Calculated properties

| Crystal | Symmetry | Functional | Bulk modulus [GPa] |
|---|---|---|---|
| monoclinic TiV₂O₇ (titanium vanadium oxide) | P2₁/c | r2SCAN+U | 42 |
| monoclinic NaFeS₂ (sodium iron sulfide) | C2/c | r²SCAN | 23 |
| monoclinic Na₃Ni₂SbO₆ | C2/m | r2SCAN+U | 119 |
| tetragonal Lu₄ScRu₃ intermetallic | P4/mmm | r²SCAN | 88 |
| tetragonal HfTa₆Mo₅ intermetallic | P4/mmm | PBEsol | 218 |
| orthorhombic MgZnTe₃ (magnesium zinc telluride) | Pnma | r2SCAN+rVV10 | 42 |
| MgTiVO4 | P4122 | r2SCAN+U | 166 |
| cubic Sc₂InS₄ (scandium indium sulfide) | Fd3̄m | r²SCAN | 58 |